Calculated properties

NaK3Te2O6 (P-3) by DFT-PBEsol → ΔH_mix relative to K2TeO3 (P-3) and Na2TeO3 (P-3) 6.883 meV per atom